Task: estimate the SCAN result for Mg<sub>2</sub>Y<sub>6</sub>Ga<sub>3</sub>Si (I4mm).
Answer: near-Fermi-level density of states (DOS, window half-width ≈ 0.4 eV) 0.630 states/eV per atom

Task: estimate the HSE06 result for Ni<sub>4</sub>Au (C2/m) (remark: doubtful: the cell isn't fully relaxed).
Answer: near-Fermi-level density of states (DOS, window half-width ≈ 0.4 eV) 0.360 states/eV per atom, spin polarization P close to the Fermi level -40.53 % and highest spin moment of any atom 0.983 μB

Q: What does HSE06 give for SrCa<sub>3</sub>Ni<sub>4</sub>C<sub>4</sub> (I-42m)?
A: The near-Fermi-level density of states (DOS, window half-width ≈ 0.4 eV) is 0.302 states/eV per atom, the highest Gamma-point phonon wavenumber of the calculated cell is 809.6 1/cm and the ΔE<sub>mix</sub> vs. P42/mmc CaNiC and P42/mmc SrNiC is 4.828 meV per atom.

Q: What does LDA give for Sc2NO (C2/m)?
A: The near-Fermi-level density of states (DOS, window half-width ≈ 0.4 eV) is 0.278 states/eV per atom.

Task: estimate the HSE12 result for Mg2CdNd (Fm-3m) (remark: doubtful: the run may have ended in a false, metastable or unconverged electronic or spin state).
Answer: near-Fermi-level density of states (DOS, window half-width ≈ 0.4 eV) 0.958 states/eV per atom, spin polarization P close to the Fermi level 61.48 % and highest spin moment of any atom 3.808 μB

Q: What does HSEsol give for ordered Fe3Al0.5Ga0.5Si2 (I4/mmm) (uniaxially strained by -1.5% along [001])?
A: The near-Fermi-level density of states (DOS, window half-width ≈ 0.4 eV) is 0.184 states/eV per atom, the strain energy is 3.237 meV per atom and the uniaxial stress (tension positive) is -6.889 GPa.

Task: estimate the HSE03 result for MoNbS<sub>2</sub>Se<sub>2</sub> (Amm2).
Answer: near-Fermi-level density of states (DOS, window half-width ≈ 0.4 eV) 0.423 states/eV per atom

Q: What does HSE12 give for YTaAs (I4/mmm) (remark: doubtful)?
A: The near-Fermi-level density of states (DOS, window half-width ≈ 0.4 eV) is 0.405 states/eV per atom.